{"formula": "gas-phase reaction ScCp2(OEt) → ScCp2 + OEt", "xc": "CCSD(T)//PBE0-D3(BJ)", "remark": "not checked against measurements", "bond dissociation enthalpy at 298 K [kJ/mol]": 460.2}
{"formula": "the gas-phase reaction Ir(thd)(chd) → Ir(thd) + chd", "case": "chd: 1,3-cyclohexadiene, thd: 2,2,6,6-tetramethyl-3,5-heptanedionato", "xc": "PBE0-D3(BJ)", "remark": "not checked against measurements", "bond dissociation enthalpy at 298 K [kJ/mol]": 414.8, "reaction entropy at 298 K and 1 bar [J/(mol K)]": 197}
{"formula": "gas-phase reaction WCl5(NH2) → WCl5 + NH2", "xc": "r2SCAN-D4//PBE0-D3(BJ)", "remark": "not checked against measurements; spin-orbit coupling is treated only roughly", "bond dissociation enthalpy at 298 K [kJ/mol]": 233.5}
{"formula": "the gas-phase reaction SnCl3(SMe) → SnCl3 + SMe", "xc": "CCSD(T)//PBE0-D3(BJ)", "remark": "not checked against measurements", "bond dissociation enthalpy at 298 K [kJ/mol]": 270.2}